Computed values

Cs2Pt3NpS6 in Fmmm by r2SCAN+rVV10 -> 5p-projected electron count per Cs site in the occupied bands 6.0, occupied Cs 5p band center relative to the valence band maximum -7.98 eV, 5d-projected electron count per Pt site in the occupied bands 8.6, occupied Pt 5d band center relative to the valence band maximum -2.61 eV, 6d-projected electron count per Np site in the occupied bands 2.4, 5f-projected electron count per Np site in the occupied bands 3.9
Zr2Pt3Ga5 in Cmc21 by r2SCAN meta-GGA -> mean atomic volume 16.9 Å3/atom
C14H8O2N2Br2 in P-1 by r2SCAN with spin–orbit coupling -> spin-splitting energy ΔE (VB) 0.00 meV, valence-band linear Rashba/Dresselhaus spin-splitting coefficient 0.00 eV Å, spin splitting Δ_CB 0.00 meV, conduction-band spin-splitting constant α 0.00 eV Å
Na2Pb3Br8 in C2/m by r2SCAN+rVV10 -> electron density-of-states effective mass 0.61 m_e, 300 K effective density of conduction-band states N_C 1.2e+19 cm⁻³, gap to the next-higher conduction band 0.47 eV, effective hole mass 3.0 m_e, density-of-states mass m_d* for holes 3.6 m_e, effective DOS N_v (T = 300 K) 1.7e+20 cm⁻³
Rb2PbHf3O8 in R3m by HSE06 hybrid DFT -> calculated energy band gap 4.92 eV
LiSmSn2 in Cmcm by r2SCAN meta-GGA -> avg. Bader charge (Li) 0.82 e, avg. Bader charge (Sm) 1.45 e, avg. Bader charge (Sn) -1.14 e
SrAl2C2 in P-3m1 by r2SCAN meta-GGA -> ΔE(VB1–VB2) 0.00 eV
TlVHCl6 in P1 by r2SCAN+U+rVV10 -> hole mass along an axis tilted 8° from [1−10] 1.9 m_e, hole mass along an axis tilted 11° from [10−1] 2.7 m_e, hole mass along an axis tilted 14° from [111] 17 m_e
Sb3AsSe6 in P21/m by r2SCAN+rVV10 -> density-of-states mass m_d* for holes 1.0 m_e, effective DOS N_v (T = 300 K) 2.6e+19 cm⁻³, ΔE(VB1–VB2) 0.22 eV
Mn13Ge2 in P-1 by r2SCAN meta-GGA -> B_0 80 GPa
Y2MgCu3 in P-3m1 by r2SCAN meta-GGA -> reflectivity (450 nm) 33 %, reflectivity (550 nm) 50 %, reflectivity (633 nm) 57 %, reflectivity (650 nm) 57 %
ScPd6Tl in P4/mmm by r2SCAN meta-GGA -> plasma frequency ω_p 3.82 eV, RMS Fermi velocity 3.99 ×10⁵ m/s, figure of merit ρ_0λ 16.6 ×10⁻¹⁶ Ω m², lowest Drude plasma frequency 3.75 eV, largest intraband plasma frequency 3.95 eV, resistivity–mean free path product along the best axis 15.8 ×10⁻¹⁶ Ω m²